Compound; System; Method; Remark; Result
amorphous InGaZnO_x (In/Ga/Zn molar ratio 3/1/1); "In atom (bonded to 5 O; 2.62 Å from the defect) at interstitial H (charge +1; as a hydroxyl; nearest metals Zn at 2.4 Å, In at 2.6 Å, In at 2.7 Å, In at 2.8 Å and In at 3.4 Å)"; LAK on r2SCAN geometries; "such values missed their lab check, which had only other elements; a learned potential made the glass"; C_Q (e²qQ/h) of ¹¹⁵In -270 MHz
amorphous In-Ga-Zn oxide (In:Ga:Zn = 1:3:2); "In atom (bonded to 5 O; to 6 O without the defect; 2.25 Å from the defect) at an O vacancy (charge +2; the missing O was bonded to 1 In and 2 Ga; nearest metals In at 2.2 Å, Ga at 2.4 Å, Ga at 2.8 Å, Ga at 2.9 Å and Zn at 3.0 Å)"; LAK on r2SCAN geometries; "such values missed their lab check, which had only other elements; a learned potential made the glass"; C_Q (e²qQ/h) of ¹¹⁵In -253 MHz
non-crystalline In2O3; "In atom (neighbours O at 1.99, 2.08, 2.11, 2.23 and 2.36 Å; nearest metal In at 3.24 Å; 2.27 Å from the defect) at an O vacancy (charge +2; the missing O was bonded to 3 In; nearest metals In at 2.3 Å, In at 2.3 Å, In at 2.6 Å, In at 3.0 Å and In at 3.5 Å)"; r2SCAN; "such values missed their lab check, which had only other elements; a learned potential made the glass; includes a lasting rearrangement of the glass"; "C_Q (e²qQ/h) of ¹¹⁵In -382 MHz; asymmetry parameter η of the electric field gradient tensor 0.58"
non-crystalline In-Ga oxide of metal composition In:Ga = 2:1; "In atom (bonded to 6 O; 2.68 Å from the defect) at interstitial H (charge -1; as a hydroxyl; nearest metals In at 2.5 Å, In at 2.7 Å, In at 2.7 Å, In at 2.7 Å and In at 2.8 Å)"; r2SCAN; "such values missed their lab check, which had only other elements; a learned potential made the glass; metals trap two of the electrons, and in HSE06 such forms are almost never as stable as charge +1; includes a lasting rearrangement of the glass"; "C_Q (e²qQ/h) of ¹¹⁵In 199 MHz; asymmetry parameter η of the electric field gradient tensor 0.47"
amorphous In-Ga-Zn oxide (In:Ga:Zn = 1:1:2); "In atom (bonded to 6 O; 3.90 Å from the defect) at an O vacancy holding one H (charge -1; as H on metal; the missing O was bonded to 1 Ga and 2 Zn; nearest metals Zn at 1.6 Å, Ga at 1.7 Å, Zn at 2.1 Å, Zn at 3.2 Å and Ga at 3.3 Å)"; r2SCAN; "such values missed their lab check, which had only other elements; a learned potential made the glass; it may ionize in a larger cell; metals trap two of the electrons, and in HSE06 such forms are almost never as stable as charge +1; the sign means little, as η is near 1"; "C_Q (e²qQ/h) of ¹¹⁵In 133 MHz; asymmetry parameter η of the electric field gradient tensor 0.95"
non-crystalline In-Zn oxide of metal composition In:Zn = 5:1; In atom (bonded to 5 O at 2.11 to 2.22 Å), defect-free, quenched sample 7; LAK on r2SCAN geometries; "such values missed their lab check, which had only other elements; a learned potential made the glass"; C_Q (e²qQ/h) of ¹¹⁵In 111 MHz
non-crystalline In-Zn oxide of metal composition In:Zn = 1:2; "In atom (bonded to 6 O; 2.79 Å from the defect) at interstitial H (charge -1; as a hydroxyl; nearest metals Zn at 2.5 Å, In at 2.8 Å, Zn at 2.9 Å, Zn at 3.1 Å and In at 3.1 Å)"; r2SCAN; "such values missed their lab check, which had only other elements; a learned potential made the glass; it may ionize in a larger cell; metals trap two of the electrons, and in HSE06 such forms are almost never as stable as charge +1"; "C_Q (e²qQ/h) of ¹¹⁵In -187 MHz; asymmetry parameter η of the electric field gradient tensor 0.89"
amorphous InGaZnO_x (In/Ga/Zn molar ratio 5/1/6); "In atom (bonded to 6 O; 3.63 Å from the defect) at an O vacancy (charge +2; the missing O was bonded to 1 In and 2 Zn; nearest metals In at 2.2 Å, Zn at 2.7 Å, Zn at 2.8 Å, Zn at 2.8 Å and Zn at 3.0 Å)"; HSE06 on r2SCAN geometries; "such values missed their lab check, which had only other elements; a learned potential made the glass; includes a lasting rearrangement of the glass"; C_Q (e²qQ/h) of ¹¹⁵In 131 MHz
amorphous In-Ga-Zn oxide (In:Ga:Zn = 4:1:1); "In atom (bonded to 5 O and 1 H; to 6 O without the defect; 2.19 Å from the defect) at an O vacancy holding one H (charge +1; as H on metal; the missing O was bonded to 3 In; nearest metals In at 2.1 Å, In at 2.3 Å, In at 2.5 Å, In at 3.1 Å and In at 3.2 Å)"; LAK on r2SCAN geometries; "such values missed their lab check, which had only other elements; a learned potential made the glass"; C_Q (e²qQ/h) of ¹¹⁵In -388 MHz
amorphous InGaZnO_x (In/Ga/Zn molar ratio 10/1/1); In atom (bonded to 6 O at 2.07 to 2.30 Å), defect-free, quenched sample 6; LAK on r2SCAN geometries; "such values missed their lab check, which had only other elements; a learned potential made the glass"; C_Q (e²qQ/h) of ¹¹⁵In -222 MHz
non-crystalline In-Ga oxide of metal composition In:Ga = 1:2; In atom (bonded to 6 O at 2.12 to 2.39 Å), defect-free, quenched sample 3; LAK on r2SCAN geometries; "such values missed their lab check, which had only other elements; a learned potential made the glass; the sign means little, as η is near 1"; C_Q (e²qQ/h) of ¹¹⁵In -137 MHz
non-crystalline In-Ga oxide of metal composition In:Ga = 1:1; "In atom (bonded to 5 O; to 4 O without the defect; 2.63 Å from the defect) at an O vacancy holding one H (charge -1; as H on metal; the missing O was bonded to 1 In and 2 Ga; nearest metals Ga at 2.0 Å, Ga at 2.2 Å, In at 2.3 Å, In at 2.8 Å and In at 3.5 Å)"; HSE06 on r2SCAN geometries; "such values missed their lab check, which had only other elements; a learned potential made the glass; metals trap two of the electrons, and in HSE06 such forms are almost never as stable as charge +1; includes a lasting rearrangement of the glass"; C_Q (e²qQ/h) of ¹¹⁵In -327 MHz
non-crystalline In-Ga oxide of metal composition In:Ga = 3:1; "In atom (with a share of the trapped electrons; neighbours O at 2.24, 2.25, 2.30 and 2.33 Å; nearest metal In at 3.01 Å; 1.65 Å from the defect) at an O vacancy (charge 0; the missing O was bonded to 3 In and 1 Ga; nearest metals In at 1.7 Å, In at 2.0 Å, Ga at 2.4 Å, In at 2.7 Å and In at 3.6 Å)"; LAK on r2SCAN geometries; "such values missed their lab check, which had only other elements; a learned potential made the glass"; "C_Q (e²qQ/h) of ¹¹⁵In -227 MHz; asymmetry parameter η of the electric field gradient tensor 0.27"
amorphous In-Zn oxide (In:Zn = 2:1); In atom (bonded to 5 O at 2.08 to 2.19 Å), defect-free, quenched sample 3; r2SCAN with semicore states; "such values missed their lab check, which had only other elements; a learned potential made the glass"; C_Q (e²qQ/h) of ¹¹⁵In 146 MHz
amorphous InGaZnO_x (In/Ga/Zn molar ratio 3/2/1); In atom (bonded to 6 O at 2.10 to 2.41 Å), defect-free, quenched sample 3; r2SCAN with semicore states; "such values missed their lab check, which had only other elements; a learned potential made the glass"; C_Q (e²qQ/h) of ¹¹⁵In -143 MHz
amorphous In-Ga-Zn oxide (In:Ga:Zn = 2:1:3); "In atom (bonded to 6 O; 3.90 Å from the defect) at an O vacancy (charge +2; the missing O was bonded to 1 In and 3 Zn; nearest metals Zn at 1.9 Å, Zn at 2.1 Å, In at 2.5 Å, Zn at 2.6 Å and Zn at 3.1 Å)"; r2SCAN; "such values missed their lab check, which had only other elements; a learned potential made the glass"; "C_Q (e²qQ/h) of ¹¹⁵In -180 MHz; asymmetry parameter η of the electric field gradient tensor 0.37"
amorphous InGaZnO_x (In/Ga/Zn molar ratio 2/3/1); "In atom (bonded to 5 O and 1 H; to 6 O without the defect; 2.27 Å from the defect) at an O vacancy holding one H (charge -1; as H on metal; the missing O was bonded to 2 In and 2 Ga; nearest metals Ga at 1.8 Å, In at 2.4 Å, Ga at 2.5 Å, In at 3.1 Å and In at 3.3 Å)"; LAK on r2SCAN geometries; "such values missed their lab check, which had only other elements; a learned potential made the glass; it may ionize in a larger cell; metals trap two of the electrons, and in HSE06 such forms are almost never as stable as charge +1"; C_Q (e²qQ/h) of ¹¹⁵In 124 MHz
amorphous In-Ga-Zn oxide (In:Ga:Zn = 5:1:3); "In atom (bonded to 6 O; to 5 O without the defect; 2.47 Å from the defect) at an O vacancy (charge +2; the missing O was bonded to 2 In and 1 Ga; nearest metals In at 1.4 Å, In at 2.5 Å, Zn at 2.9 Å, Ga at 3.0 Å and Zn at 3.3 Å)"; r2SCAN; "such values missed their lab check, which had only other elements; a learned potential made the glass; includes a lasting rearrangement of the glass"; "C_Q (e²qQ/h) of ¹¹⁵In 163 MHz; asymmetry parameter η of the electric field gradient tensor 0.84"
amorphous In-Zn oxide (In:Zn = 1:1); "In atom (bonded to 5 O; 3.65 Å from the defect) at an O vacancy (charge +2; the missing O was bonded to 2 In and 2 Zn; nearest metals In at 2.2 Å, Zn at 2.3 Å, Zn at 2.5 Å, In at 2.7 Å and Zn at 2.9 Å)"; HSE06 on r2SCAN geometries; "such values missed their lab check, which had only other elements; a learned potential made the glass; includes a lasting rearrangement of the glass"; C_Q (e²qQ/h) of ¹¹⁵In 364 MHz
amorphous InGaZnO_x (In/Ga/Zn molar ratio 2/1/1); "In atom (bonded to 4 O; 3.95 Å from the defect) at an O vacancy holding two H (charge 0; as two H on metals; the missing O was bonded to 3 In; nearest metals In at 1.9 Å, In at 2.1 Å, In at 2.3 Å, In at 3.1 Å and Ga at 3.4 Å)"; HSE06 on r2SCAN geometries; "such values missed their lab check, which had only other elements; a learned potential made the glass"; C_Q (e²qQ/h) of ¹¹⁵In 138 MHz
non-crystalline In-Zn oxide of metal composition In:Zn = 1:3; "In atom (bonded to 6 O; to 5 O without the defect; 3.56 Å from the defect) at an O vacancy holding one H (charge +1; as H on metal; the missing O was bonded to 3 In and 1 Zn; nearest metals In at 2.0 Å, In at 2.3 Å, Zn at 2.6 Å, In at 2.7 Å and In at 3.6 Å)"; HSE06 on r2SCAN geometries; "such values missed their lab check, which had only other elements; a learned potential made the glass"; C_Q (e²qQ/h) of ¹¹⁵In -230 MHz
amorphous InGaZnO_x (In/Ga/Zn molar ratio 1/4/1); "In atom (bonded to 6 O; 3.68 Å from the defect) at an O vacancy holding one H (charge +1; as H on metal; the missing O was bonded to 2 Ga and 1 Zn; nearest metals Ga at 1.9 Å, Ga at 1.9 Å, Zn at 2.3 Å, Zn at 3.6 Å and Zn at 3.7 Å)"; r2SCAN; "such values missed their lab check, which had only other elements; a learned potential made the glass"; "C_Q (e²qQ/h) of ¹¹⁵In -94 MHz; asymmetry parameter η of the electric field gradient tensor 0.60"